Calculated properties

| Formula | Symmetry | Method | Result |
|---|---|---|---|
| Cs3NpF7 | #8 | r2SCAN+U | total magnetic moment per atom 0.27 μB per atom |
| Ca4MgIn5 | P4/mmm | DFT (r2SCAN) | average QTAIM charge of Ca 1.30 e; average QTAIM charge of Mg 1.45 e; average QTAIM charge of In -1.33 e |
| La2ScZn | #44 | DFT (r2SCAN) | C11 70.3 GPa; C12 26.5 GPa; C13 25.0 GPa; C22 77.3 GPa; C23 20.3 GPa; C33 65.2 GPa |
| C27H34N6RuSi3 | #146 | r2SCAN+rVV10 shifted to the HSE06 gap | E_onset (direct absorption, α = 1/μm) 3.76 eV; computed offset of the absorption onset above the band gap 0.01 eV; E_onset (direct absorption, α = 10/μm) 3.79 eV; α at 589 nm (direct transitions only) 0.00 per μm; theoretical maximum power conversion efficiency of a 0.5 μm thick solar cell from direct absorption 0.4 % |
| Zr2NiP | #11 | DFT (r2SCAN) | bare Drude plasma energy 3.10 eV; unscreened plasma energy (minimum over polarisation directions) 2.02 eV; energy of the lowest plasmon mode 18.09 eV; solar energy absorption of an opaque layer 49 %; daylight transmission at 10 nm thickness 32 %; hyperbolic spectral bandwidth Δ(ħω) 0.00 eV |
| Na3Cd3OsO8 | #166 | DFT (r2SCAN) | PDOS(EF) of cadmium 4d orbitals per eV per atom of Cd 0.023; PDOS(EF) of osmium 5d orbitals per eV per atom of Os 2.01; PDOS(EF) of oxygen 2p orbitals per eV per atom of O 0.30 |
| C10H12CuN2O8S2 | P21/c | r2SCAN+rVV10 | C11 24.6 GPa; C12 16.8 GPa; C13 23.6 GPa; C22 26.2 GPa; C23 22.4 GPa; C33 82.3 GPa |
| YCuAsO | P4/nmm | DFT (r2SCAN) | color coordinate L* 52; color coordinate a* -10; CIELAB yellow-blue coordinate b* -5; CIELAB chroma C* 11 |
| K4BiNp3O12 | C2/m | DFT (r2SCAN) | total magnetic moment per atom 0.00 μB per atom |
| Sr2ZnBiSb | Cmc21 | r2SCAN+rVV10 | electron effective mass me* along the c direction 0.12 mₑ; electron effective mass along [010] 0.13 mₑ; electron mass parallel to the a-axis 0.14 mₑ |
| Cs2HgSiTe4 | I-42m | DFT (r2SCAN) | r²SCAN energy gap without spin-orbit interaction 1.21 eV |
| Hf2TaNi9 | P4/mmm | DFT (r2SCAN) | volume 12.5 A^3/atom |